With r2SCAN, we obtain for interstitial hydrogen in amorphous indium gallium zinc oxide (In:Ga:Zn = 2:3:1) (charge -1, with H bonded to Ga at 1.54 Å, and 2.21 Å from the nearest O) (remark: a learned potential made the glass; this method's wavenumbers just missed their lab check) a highest-frequency H vibrational mode (harmonic) of 2012 cm^-1 and a QB(H) of -0.40 e. Calculations on the reaction RuO3(OH)* + H2 → (RuO3(OH)·H2)* (with its H-H bond parted) on amorphous HfO2 with 6.7 OH per nm², carrying the product of O-H* + RuO4 → O-RuO3(OH)* (1.19 nm² cell) with optB88-vdW//r2SCAN+rVV10 (remark: not checked against measurements; one patch of a glass that a learned potential made) yield an activation barrier from the adsorbed state of 0.25 eV, a transition-state energy relative to the separated reactants of 0.10 eV and a final-state energy with products adsorbed, relative to reactants at infinite separation of -3.01 eV.